Computed values

| Compound | Symmetry | Case | Method | Remark | Result |
|---|---|---|---|---|---|
| Si_Ru in Ru(0001)/a-SiO2/Ru(0001) (O excess of 1.1 nm⁻²) | - | outermost electrode layer at interface 1, site coordinated by 1 O + 9 Ru, 10.5×10¹³ cm⁻² | GGA-PBEsol | one site in one model | Bader charge of the Si atom 0.35 e |
| ordered Hf0.5Zr0.5O2 | Cmmm, orthorhombic | Si dopant on a Zr site (Si_Zr) | r2SCAN meta-GGA | - | Bader charge of the Si atom (defect charge +2) 3.31 e; Bader charge of the Si atom (defect charge 0) 3.26 e |
| zinc-blende gallium arsenide | - | Si dopant on an As site (Si_As) | r2SCAN meta-GGA | - | Bader charge of the Si atom (defect charge -1) -0.20 e |
| cristobalite-like GeSe2 | I-42d | interstitial Si | r2SCAN+rVV10 | this charge state isn't settled | Bader charge of the Si atom (defect charge +4) 1.92 e |
| B-tantalum pentoxide | - | Si dopant on an O site (Si_O), site 4e (2 × Ta, mean bond length 1.91 Å) | r2SCAN meta-GGA | - | Bader charge of the Si atom (defect charge +6) 3.33 e; Bader charge of the Si atom (defect charge +4) 2.48 e; Bader charge of the Si atom (defect charge +2) 2.05 e |
| substitutional defect Si_S in an unsupported 1T-HfS2 sheet one monolayer thick | - | - | HSE06 hybrid DFT | such sites, shapes and spins missed their lab check | Bader charge of the Si atom (charge 0) -0.33 e; net spin moment (charge -1) 1 μB; distance from the Si atom to its nearest neighbour, Hf (charge -1) 2.58 Å; Bader charge of the Si atom (charge -1) -0.93 e; net spin moment (charge -2) 0.0 μB; distance from the Si atom to its nearest neighbour, Hf (charge -2) 2.55 Å |
| zinc-blende gallium phosphide | - | Si dopant on a Ga site (Si_Ga) | r2SCAN meta-GGA | - | Bader charge of the Si atom (defect charge +1) 2.03 e; Bader charge of the Si atom (defect charge 0) 1.85 e |
| wurtzite beryllium oxide | - | Si interstitial defect (Si_i) | r2SCAN meta-GGA | - | Bader charge of the Si atom (defect charge +4) 3.34 e; Bader charge of the Si atom (defect charge +2) 1.77 e; Bader charge of the Si atom (defect charge 0) 0.10 e; Bader charge of the Si atom (defect charge -1) -0.52 e; Bader charge of the Si atom (defect charge -2) -1.28 e; Bader charge of the Si atom (defect charge -4) -2.93 e |
| wurtzite CdSe | P63mc | Si on Se's site | r2SCAN+rVV10 | - | Bader charge of the Si atom (defect charge +4) 0.86 e; Bader charge of the Si atom (defect charge +3) 0.75 e; Bader charge of the Si atom (defect charge +2) 0.63 e; Bader charge of the Si atom (defect charge -1) -0.27 e |
| indium gallium zinc oxide | R3m, rhombohedral | Si dopant on an In site (Si_In) | r2SCAN meta-GGA | - | Bader charge of the Si atom (defect charge +1) 3.27 e |
| hawleyite (cadmium sulfide) | - | Si interstitial defect (Si_i) | r2SCAN meta-GGA | the guest may have taken a host atom's site | Bader charge of the Si atom (defect charge +4) 2.67 e; Bader charge of the Si atom (defect charge +2) 1.78 e |
| ordered Ga0.125Al0.875N | Cm, monoclinic | Si interstitial defect (Si_i), atomically ordered alloy | r2SCAN meta-GGA | may be far off, from a poor partition | Bader charge of the Si atom (defect charge +4) 3.18 e; Bader charge of the Si atom (defect charge +2) 1.51 e; Bader charge of the Si atom (defect charge 0) 1.25 e; Bader charge of the Si atom (defect charge -1) -0.05 e; Bader charge of the Si atom (defect charge -2) -0.67 e |
| ordered PbZr0.5Ti0.5O3 | R3m, rhombohedral | Si interstitial defect (Si_i) | r2SCAN meta-GGA | this charge state isn't settled | Bader charge of the Si atom (defect charge +4) 3.10 e; Bader charge of the Si atom (defect charge +2) 2.41 e; Bader charge of the Si atom (defect charge 0) 1.42 e |
| zinc-blende gallium antimonide | F-43m, cubic | Si dopant on a Ga site (Si_Ga) | r2SCAN+rVV10 | - | Bader charge of the Si atom (defect charge +1) 0.19 e |
| clean (11-20) surface of AlN | - | reaction Si (adatom) + Al (top layer) → Si (top layer) + Al (adatom) (incorporation of an adatom), in-plane supercell area 1.07 nm² | r2SCAN+rVV10 | - | Bader charge of the Si atom (as an adatom) 0.03 e |
| tetragonal tin monoxide | - | Si dopant on an O site (Si_O) | r2SCAN+rVV10 | - | Bader charge of the Si atom (defect charge 0) 0.28 e |
| Si on Ru's site in a stack of amorphous HfO2 between Ru(0001) electrodes | - | outermost electrode layer at interface 1, site coordinated by 1 Hf + 9 Ru, 10.5×10¹³ cm⁻² | GGA-PBEsol | one site in one model | Bader charge of the Si atom 0.14 e |
| cubic yttrium oxide | Ia-3, cubic | Si dopant on an Y site (Si_Y), at the 24d position, 6 × O at ⟨d⟩ = 2.28 Å | r2SCAN meta-GGA | this charge state isn't settled | Bader charge of the Si atom (defect charge +1) 3.28 e; Bader charge of the Si atom (defect charge -2) 1.07 e |
| clean (110) surface of GaAs | - | neutral Si atom on Ga's site, in-plane supercell area 1.35 nm² | r2SCAN+rVV10 | - | Bader charge of the Si atom (in the top atomic layer) 0.82 e; Bader charge of the Si atom (in the second atomic layer) 1.17 e; Bader charge of the Si atom (in the third atomic layer) 1.16 e; Bader charge of the Si atom (in the fourth atomic layer) 1.21 e; Bader charge of the Si atom (in the sixth atomic layer) 1.17 e |
| rhombohedral Sb2Te3 | R-3m | interstitial Si | r2SCAN+rVV10 | - | Bader charge of the Si atom (defect charge +2) 0.62 e |
| amorphous SiO2 with 4.1 F/nm² | - | top Si atom (originally bonded to 3 O and 1 F), 1.45 nm² slab cell | r2SCAN+rVV10 | one patch of a glass that a learned potential made | Bader charge of the Si atom 3.37 e; length of the Si atom's shortest bond to the surface 1.61 Å |
| CuAu-ordered GaAlAs2 | P-4m2 | interstitial Si, an ordered alloy | r2SCAN meta-GGA | the guest may have taken a host atom's site | Bader charge of the Si atom (defect charge +4) 1.19 e |
| rutile titanium dioxide | - | Si interstitial defect (Si_i) | r2SCAN meta-GGA | - | Bader charge of the Si atom (defect charge +4) 3.32 e |
| tetragonal zirconia | - | Si dopant on a Zr site (Si_Zr) | r2SCAN meta-GGA | this charge state isn't settled | Bader charge of the Si atom (defect charge +4) 3.32 e; Bader charge of the Si atom (defect charge +3) 3.33 e; Bader charge of the Si atom (defect charge 0) 3.30 e |